Calculated properties

## RbNaAg2Te2 (space group P-3m1)
optB88-vdW results
mean electron mass: 0.09 m_e